Task: estimate the PBE result for cubic NaTaO3 (Pm-3m) (at 8 GPa) (remark: doubtful).
Answer: electron band mass 0.40 m0